{"formula": "Heusler Co₂MnSi", "case": "(001) plane strained biaxially by +1%, remaining dimensions unchanged", "xc": "GGA-PBEsol", "density of states within about 0.2 eV of the Fermi level [states/eV per atom]": 0.311, "mean Fermi velocity [10⁵ m/s]": 5.008, "spin polarisation near the Fermi level [%]": 99.04, "largest spin moment on one atom [μB]": 2.937, "energy relative to the unstrained cell [meV/atom]": 3.506, "mean in-plane stress, positive in tension [GPa]": 5.106, "experiment": "unstrained Co2MnSi (L21, Fm-3m): ordered moment 3.6 μB (for Mn)"}
{"formula": "NiPt₄Co", "sg": "P4/mmm", "case": "uniaxial [100] strain of +2.25%", "xc": "PBEsol+SOC", "magnetic moment [μB per atom]": 0.60}
{"formula": "Pb₅SSe₃Te", "sg": "I4mm", "case": "uniaxial [001] strain of -1.5%", "xc": "PET-OMat-S (machine-learned potential)", "remark": "without LO-TO splitting", "highest zone-center phonon [cm⁻¹]": 187}
{"formula": "In₂Sb₂S₃Te₃", "sg": "R3̄m", "case": "lattice fixed to that of Bi₂Sb₂S₃Te₃", "xc": "r²SCAN+D3(BJ)", "mean distance to the nearest neighbour [Å]": 2.847, "mean distance from the In site to its 6 nearest neighbours [Å]": 2.784}
{"formula": "CdZr₂", "sg": "P6₃/mmc", "case": "lattice fixed to that of Zr₂In", "xc": "GGA-PBEsol", "resistivity times mean free path, ρλ (along c) [10⁻¹⁶ Ω m²]": 9.114}
{"formula": "GaAlSb2", "sg": "Pmm2", "xc": "DFT-LDA", "formation energy [eV per atom]": -0.15}
{"formula": "scheelite-type VYO₄", "sg": "I4₁/a", "xc": "PET-OMAD-S (machine-learned potential)", "lowest optical phonon at the zone centre (negative if imaginary) [cm⁻¹]": 149.4}
{"formula": "Ni₂LaP₂", "sg": "I4/mmm", "xc": "r²SCAN", "resistivity times mean free path, ρλ (along c) [10⁻¹⁶ Ω m²]": 12.96}